First-principles data

[PBEsol on HSE06 geometries] ordered Hf0.5Zr0.5O2 (space group No. 7), Ta_Hf–H_i pair, polar orthorhombic phase, Hf and Zr in alternate (001) planes, charge +1, spin 1/2, about C1 symmetry, nucleus: O with 1 Ta at 2.05 Å, 1 Zr at 2.15 Å, 1 Hf at 2.17 Å and 1 H at 2.18 Å, 2.05 Å from the atom with the most spin (remark: this charge is never the stable one): ¹⁷O A_iso = 3.89 MHz, axial component of the ¹⁷O hyperfine tensor, (A∥ − A_iso)/2 = -3.04 MHz, nuclear quadrupole coupling constant of ¹⁷O = 2.16 MHz, net unpaired spin inside the atomic Voronoi polyhedron = 0.035 electrons
[r2SCAN on HSE06 geometries] polar orthorhombic hafnium oxide (space group No. 29), Ta_Hf–Y_Hf pair, charge +1, spin 1/2, about C1 symmetry (remark: the electron may be partly the host's own): integrated spin density summed over all Hf sites = -0.04 electrons, integrated spin density summed over all O sites = 1.04 electrons, integrated spin density summed over all Ta sites = 0.00 electrons, integrated spin density summed over all Y sites = 0.00 electrons
[r2SCAN+rVV10] SiO2(101) (α-cristobalite, 4.9 single silanols/nm²), reaction Y-O-H* + TiCl4 → Y-O-TiCl3* + HCl (next cycle's ligand exchange; following O-H* + YCp3 → O-Y(C5H5)2* + CpH and then O-Y(C5H5)2* + H2O → O-Y(C5H5)(OH)* + CpH and then O-Y(C5H5)(OH)* + H2O → O-Y(OH)2* + CpH; the grafted Y is bonded to three O and one OH of the surface), 1.63 nm² cell (remark: a surface group had already gained or lost an atom, unlike in the equation; the starting fragment isn't quite the equation's): TS bond length of the new H-Cl bond = 1.63 Å, TS bond length of the new Ti-O bond = 1.78 Å, TS bond length of the scissile O-H bond = 1.14 Å, TS bond length of the scissile Ti-Cl bond = 3.25 Å
[rev-vdW-DF2] otherwise H-covered Si(110), band of the Si-H stretch of SiH bonded to Ge and two Si (one mode per cell) at the reacting site after the step BH3(g) → BH2* + H* (at two bonded surface atoms (bare Ge and bare Ge)), 1.3 nm² cell (remark: not checked against measurements; the product may have lower forms): IR band intensity per simulation cell (electric field along the surface normal) = 7.3 km/mol
[DFT-r2SCAN] amorphous oxide of In and Ga in the atomic ratio 1:1, In atom (with a share of the trapped electrons; neighbours O at 2.15, 2.18, 2.23 and 2.27 Å; nearest metal In at 2.77 Å; 3.96 Å from the defect) at interstitial H (charge -1; as a hydroxyl; nearest metals Ga at 2.4 Å, In at 2.5 Å, In at 2.6 Å, Ga at 2.6 Å and Ga at 2.8 Å) (remark: a learned potential made the glass; it may ionize in a larger cell; metals trap two of the electrons, and in HSE06 such forms are almost never as stable as charge +1; includes a lasting rearrangement of the glass): sphere-projected s population difference for the same atom (defective minus defect-free) = 0.16
[r2SCAN on HSE06 geometries] aluminum nitride, W_Al, charge +1, spin 1, about C3v symmetry, nucleus: Al with 4 N at 1.86 to 1.92 Å, 2.96 Å from the atom with the most spin, mean of 3 alike: quadrupole coupling constant CQ(²⁷Al) = 5.88 MHz, net unpaired spin inside the atomic Voronoi polyhedron = 0.015 electrons
[B3LYP-D4/C-PCM] the fourth transition state in the aqueous cleavage of the Si-N bond of SiF3-NHSiH3 (a cluster model of silicon nitride) by HF2⁻, 6 further explicit waters, etchant at 1 mol/L, associative path; at this point: Si-F forms: Si–N_LG distance (LG: leaving group) = 1.909 Å, magnitude of the unstable-mode frequency = 82 cm⁻¹, length of the partially formed Si-F bond = 2.547 Å, forming bond–leaving group bond angle = 75 °
[DFT-r2SCAN] molybdenum (space group No. 229), (100) cleavage through a layer of substitutional Hf on Mo sites, 2.52 Hf per nm² or 1 per 4 primitive cells of the plane, neutral cell, cut between atomic planes 1.58 Å apart (remark: this method missed its lab check; r2SCAN probably overstates the clean faces' magnetism): E_seg per Hf atom (bulk → relaxed cleavage surface, negative values weaken cohesion) = -0.63 eV, relative change in relaxed work of separation with respect to the pure crystal = -3.7 %
[DFT-r2SCAN] α-Al2O3 (space group R-3c), N on O's site next to Zr on Al's site, in its lowest form at each charge (remark: not checked against measurements): Ω_rel for q = -1 with EF at the valence-band maximum = 15.1 Å3, relaxation volume in charge state -1 with the Fermi level at the conduction band minimum = 7.2 Å3
[r2SCAN molecular dynamics] silicon carbide (space group No. 186), Si recoil, 4H polytype, on one of the polytype's inequivalent sites, bonded to 4 C, 192-atom cell at 0 K, kicked along [1 -0.61 -0.39 0.7], 33° from pointing at a bonded neighbour, on a line that passes 0.7 Å from the Si atom 3.0 Å ahead, one trajectory after a recoil of 81 eV: PE at 3.35 fs, referenced to the perfect lattice = 9.29 eV, PE at 4.82 fs, referenced to the perfect lattice = 15.31 eV, PE at 7.48 fs, referenced to the perfect lattice = 19.34 eV, PE at 11.1 fs, referenced to the perfect lattice = 32.82 eV, PE at 16.73 fs, referenced to the perfect lattice = 31.22 eV, PE at 24.83 fs, referenced to the perfect lattice = 44.23 eV
[r2SCAN+rVV10] β-Si3N4(0001) surface with 6.0 NH2 and 6.0 NH groups per nm², etch step (*N)2(*NH)Si(NH2) + HF(g) → (*N)(*NH)SiF(NH2) + *NH (HF breaking the Si-N back bond (to *N), with a neighbouring group of the surface as the proton's relay), 1.50 nm² cell: reaction ZPE change, ΔZPE_rxn (product minus separated reactants) = 0.10 eV
[r2SCAN+rVV10] bare wurtzite ZnO(10-10), surface Zn atom (bonded to 3 O, and to F of the adsorbate; 1.0 Å below the adsorbate-free surface's top heavy atom; one of 3 alike) beside reacted MoF6 (split into F5MoO (with O from the slab, on Zn) and F (on Zn)), coverage 0.75 per nm² (remark: other products may be lower): minimum Zn–O bond length = 1.86 Å, maximum Zn–O bond length = 1.96 Å, interatomic distance of the Zn-F bond (substrate to adsorbate) = 2.04 Å
[DFT-HSE06] trigonal yttrium oxyfluoride, Co_Y (remark: this method missed its lab check on levels): 0–0 transition energy for electron capture starting from charge state 0 = 4.16 eV, lattice reorganization energy λ (e⁻ capture, initial q = 0) = 1.57 eV, average phonon energy ⟨ħω⟩ for electron trapping at a defect of charge 0 = 63 meV, lower limit on the Huang–Rhys factor for electron capture by a center of charge 0 = 25.0, classical CC-diagram barrier to nonradiative electron trapping by a defect of charge 0 = 1.07 eV, Eem (radiative e⁻ capture, initial charge 0) = 2.59 eV
[B3LYP-D4/C-PCM with no outer waters] aqueous [Co(C5H7O2)2(H2O)2], octahedral, quartet, ligand bound by 4 carbonyl O; ligand, in any protonation state: acetylacetonate: shortest bond length from Co to the ligand's carbonyl O = 2.042 Å, longest bond length from Co to the ligand's carbonyl O = 2.064 Å, length of the shortest Co–OH₂ bond = 2.193 Å, longest Co–OH2 bond length = 2.204 Å
[DFT-r2SCAN] amorphous In-Ga-Zn oxide (In:Ga:Zn = 1:3:6), Zn atom (bonded to 4 O; 3.78 Å from the defect) at an O vacancy holding one H (charge -1; as H on metal; the missing O was bonded to 1 In, 1 Ga and 2 Zn; nearest metals Zn at 1.9 Å, Zn at 2.0 Å, Ga at 2.0 Å, In at 2.2 Å and Zn at 2.8 Å) (remark: such values missed their lab check; a learned potential made the glass; it may ionize in a larger cell; metals trap two of the electrons, and in HSE06 such forms are almost never as stable as charge +1): C_Q (e²qQ/h) of ⁶⁷Zn = 22.1 MHz, ηQ = 0.43
[CCSD(T)//ωB97X-D3(BJ)] SiH2I2 + CH3CH(CH3)OH → SiH2IOCH(CH3)2 + HI (gas-phase protonolysis): H(products) − H(reactants) at 298 K = -31.4 kJ/mol
[RPBE on rescaled rev-vdW-DF2 geometries] one iridium atom incorporated on the rhodium sublattice of RhAl at 4.3 Å below the Al/Rh-terminated (110) face (remark: the same calculation in rev-vdW-DF2 missed its lab check on pure metals; run without spin, though it may be magnetic): reaction energy ΔE for host + Ir(s) → Ir-substituted host + Rh(s) = 0.24 eV
[ωB97M-V/SMD//B3LYP-D4 with 12 explicit outer waters] aqueous [Cu(NH2OH)3]⁺ ion, trigonal planar, singlet, ligand bound by 3 amine N, protonated at O on N ×3; ligand, in any protonation state: hydroxylamine (remark: a species may have a lower form): net IAO charge on the outer-sphere waters = 0.11 e
[r2SCAN + harmonic transition-state theory] O vacancy near the SiO2 interface on the polar faces of 4H-SiC (model 4), 5.1 Å into the amorphous SiO2 from interface 1, the Si face, (0001), of 4H-SiC against SiO2, total charge 0, reaction: Si-Si + a free H atom → Si• + H-Si, or a bridge of H (remark: one path at one site in one model; may include a change elsewhere in the stack; only H's modes are counted; no tunnelling; not checked against measurements): reverse-rate isotope ratio, H over D, at T = 125 °C = 4.5, reverse-rate isotope ratio, H over D, at T = 400 °C = 2.3
[DFT-HSE06] paired Co_Mo and O_S substitutionals at adjacent sites in free-standing monolayer 2H-MoS2 (remark: such sites, shapes and spins missed their lab check): nearest-neighbour O–Mo distance in charge state -1 = 1.96 Å, Bader charge of the O atom in charge state -1 = -1.07 e, overall spin moment when the charge is -2 = 5 μ_B, nearest-neighbour Co–O distance in charge state -2 = 2.13 Å, Bader charge of the Co atom in charge state -2 = 1.04 e, nearest-neighbour O–Mo distance in charge state -2 = 1.99 Å